[r2SCAN with HSE06 band edges] WYN3 (space group C2/c), substitutional Tm impurity at the Y site (Tm(Y)), crystallographic site 4e, x/a = 0, y/b = 0.09, z/c = 0.25: number of unpaired electrons outside 4f shells in charge state +1 = 1, number of unpaired electrons outside 4f shells in charge state 0 = 0.00
[r2SCAN with HSE06 band edges] α-Al2O3, substitutional Sc impurity at the Al site (Sc(Al)): unpaired-electron count n_unp at a net charge of 0 = 0.00, unpaired-electron count n_unp at a net charge of -1 = 1
[r2SCAN+rVV10 with HSE06 band edges] SbPS4 (space group P-1), Sb interstitial (Sb(i)), at the chemical potential limit most favorable to the defect (remark: further charges may be stable): energy of formation for net charge +3 with the electron chemical potential at the VBM = -2.39 eV, energy of formation for net charge +2 with the electron chemical potential at the VBM = -0.88 eV, energy of formation for net charge +1 with the electron chemical potential at the VBM = 0.56 eV, energy of formation for net charge 0 with the electron chemical potential at the VBM = 1.97 eV, energy of formation for net charge -1 with the electron chemical potential at the VBM = 3.42 eV
[HSE06] KHC2O4 (space group P21/c), (11-2) surface, ending in O over K, from the bulk band edges: electron affinity (EA) = 2.56 eV
[HSE06] Si, complex formed by a Ni interstitial and N at a substitutional site (Ni(i)–N(Si)) (remark: the host may rearrange around N_Si–Ni_i(-1); shallow levels aren't counted): minimum stable defect charge q = -1 e
[r2SCAN] PtSrBa2 (space group Pnna), (010) slab, top layer a half layer of Sr, then Ba: Sr surface-atom displacement along the outward normal, referenced to the slab center = -0.21 Å
[r2SCAN+rVV10] NiTa2Se5 (space group Cmcm), (010) slab, top layer 2 Se, then 2 Se and Se: Se surface-atom displacement along the outward normal, referenced to the slab center = 0.02 Å
[r2SCAN] α-quartz SiO2, complex formed by a substitutional N impurity at the O site and a substitutional B impurity at the Si site (N(O)–B(Si)): ε(+/0) − Ev = 1.66 eV, ε(0/−) − Ev = 2.32 eV, ε(−/2−) − Ev = 4.88 eV
[r2SCAN] Zr8ON2 (space group C2/m), (110) slab, top layer a half layer of O, then Zr: O surface-atom displacement along the outward normal, referenced to the slab center = -0.20 Å
[r2SCAN] Zr0.875Nb0.125O2 (space group P21/c), random solid solution: alloy formation energy relative to the end members = 9.8 meV atom⁻¹, interaction parameter Ω = 0.268 eV per shared site, spin magnetisation per atom = 0.00 μB/atom, D_calc = 5.83 g/cm³, deviation from Vegard's law, (V − V_Vegard)/V_Vegard = 0.3 %
[r2SCAN+U] SrMnSe2O6 (space group P21/c), (010) slab, top layer O, then a half layer of Se, O and SrO, from the bulk band edges: VBM depth below vacuum = 6.66 eV
[r2SCAN] MoTa2O6 (space group C2/m), (100) slab, top layer Mo, then O: Mo surface-atom displacement along the outward normal, referenced to the slab center = -0.10 Å